Calculated properties

Crystal  Space group  Functional  Result
Al1 Cu3 Ge4 Li7  #215  r2SCAN+rVV10  density 4.46 g/cm³; energy above competing phases 8 meV/atom; cohesive energy 3.24 eV/atom; states at Fermi level 0.25 per eV per atom
Al2 Au1 Rb1 Te4  #1  r²SCAN  density 4.64 g/cm³; energy above competing phases 49 meV/atom; cohesive energy 3.19 eV/atom